[r²SCAN on r²SCAN+rVV10 geometries] bond-switching model of amorphous SiO2 at normal density, one HF molecule, lowest-energy solute site in one amorphous cell, centred 2.6 Å from the nearest atom of the solute-free host, minimum solute–host separation r(H–O) = 1.66 Å (remark: not checked against measurements; the glass is a bond-switching model): gas insertion energy E_ins (w.r.t. the free gas, negative for binding) = -0.48 eV
[r²SCAN+rVV10] hydroxylated monoclinic HfO2(-111) with 2.3×10¹⁴ cm⁻² terminal and 2.3×10¹⁴ cm⁻² bridging OH groups, reaction O-Hf(NEtMe)3* + O → O-HfO(NEtMe)2* + NEtMe (ligand's substitution by a radical; following O-H* + Hf(NEtMe)4 → O-Hf(NEtMe)3* + HNEtMe; the grafted Hf is bonded to two O of the surface), 1.31 nm² slab cell: bond distance of the new Hf-O bond in the product state = 1.91 Å